## InGaZnO₄ in the amorphous phase, O atom (bonded to 1 In, 1 Ga and 1 Zn at 1.81 to 2.10 Å), defect-free, quenched sample 5
HSE06 on r²SCAN geometries results
remark: such values missed their lab check; a learned potential made the glass
¹⁷O quadrupole coupling C_Q (eQV_zz/h): 6.02 MHz